Simulation summary

Formula	Space group	Method	L* value	CIE a*	CIELAB yellow-blue coordinate b*	CIELAB chroma C*
orthorhombic Zr₂TiPd₃	#65	r2SCAN	76	4	10	11
rhombohedral Sc₂Ru₃Zn	#166	r2SCAN	82	2	1	2
Cu2Au8In	C2/m	r2SCAN	84	7	12	14
rhombohedral YPd₄In₂Ga	#166	r2SCAN	74	-1	4	4
Sr2NiAg	Amm2	r2SCAN	79	-2	0.00	2
orthorhombic ScHfPd₂Al₄	#38	r2SCAN	78	0.00	4	4
trigonal PtAu₂Sb₆	#162	r2SCAN+rVV10	86	-3	3	4
NbGa2	Pnma	r2SCAN	77	-1	3	3
full-Heusler ScCo₂Ga	-	r2SCAN	76	-3	3	4
cubic ScFe₄Sn	#216	r2SCAN	79	3	4	5
orthorhombic YSc₃Zn₂	#26	r2SCAN	78	2	2	3
tetragonal Zr₃AuIn₂	#123	r2SCAN	73	2	1	2
Sc2AgGe2	P4/mbm	r2SCAN	74	-2	0.00	2
Pd3Sn2Ge	P21/m	r2SCAN	84	-1	5	5
orthorhombic Y₆Ag₅Zn	#65	r2SCAN	72	2	10	11
orthorhombic La₃SnTe₂	#71	r2SCAN+rVV10	66	-2	5	6
tetragonal BaTa₅O₈	#83	r2SCAN	65	-4	0.00	4
monoclinic La₆Sb₃P₂Se	#12	r2SCAN+rVV10	63	0.00	-5	5
orthorhombic Pt₂AuIn	#47	r2SCAN	79	1	1	2
orthorhombic Y₂PdS	#63	r2SCAN	73	-2	20	20
orthorhombic Au₃Al₂	#62	r2SCAN	86	1	0.00	1
Ba3Sn2N2	P21/m	r2SCAN+rVV10	64	3	1	3
tetragonal NbSiTe	#129	r2SCAN+rVV10	71	-3	-2	4
orthorhombic Ca₃GaGe₃	#44	r2SCAN	67	-2	-10	10